Simulation summary

triclinic K3Na3LiAl3Ge2O12 in P1, #1; r2SCAN; ΔEf: -2.4 eV atom⁻¹
trigonal CuPtTe (copper platinum telluride) in P-3m1, #164; r2SCAN+D4; total magnetic moment per atom: 0.0 μB/atom
triclinic AlPO4 in P-1, #2; r2SCAN; density: 1.93 g/cm³; cohesive energy (E_coh): 5.90 eV atom⁻¹; vs measured: AlPO4 (berlinite, P3121): density = 2.56 g/cm³
tetragonal Zr3P (zirconium phosphide) in P4_2/n, #86, (001) surface plane; r2SCAN; γ_surf: 1.9 J/m^2
MgGa2S4 in Pnma; r2SCAN+rVV10; static relative permittivity εr screening a point charge: 12.0
tetragonal Y2MnIr5B2 (yttrium manganese iridium boride) in P4/mbm, #127; r2SCAN; total magnetic moment per atom: 0.0 μB/atom
tetragonal KGaSiTe4 in P4/nbm, #125; r2SCAN+rVV10; volume per atom: 35 Å^3/atom
Al2SbAs in I-42d; r2SCAN+rVV10; volume per atom: 26 Å^3/atom